First-principles data

## defect complex V_In + 3 H near the heterointerface of an amorphous Al₂O₃ film on amorphous In₃GaZn₂O₈, 2.3 Å from interface 1 on the amorphous In₃GaZn₂O₈ side
HISS results
remark: one site in one model; includes a wider rearrangement of the stack; not checked against measurements
−ΔE for the capture of 3 free H atoms, with q = +2 before and after capture: 13.94 eV
−ΔE for the capture of 3 free H atoms, EF at the VBM of a-In₃GaZn₂O₈: 16.12 eV
binding energy of 3 H relative to free atoms (positive = bound), with the Fermi level at the conduction band minimum of amorphous In₃GaZn₂O₈: 11.50 eV

## a Si vacancy with added 3 H near the interface of SiO2 on Si(001) (model 3), 3.4 Å into the Si from interface 1
HISS results
remark: one site in one model; a nearby site is lower; a lower state of another sort isn't counted; includes a wider rearrangement of the stack; not checked against measurements
−ΔE for the capture of 3 free H atoms, with q = 0 before and after capture: 9.22 eV
binding energy (positive if bound) relative to 3 free H atoms (Fermi level at the VBM of Si): 9.38 eV
binding energy (positive if bound) relative to 3 free H atoms (Fermi level at mid-gap of Si): 9.22 eV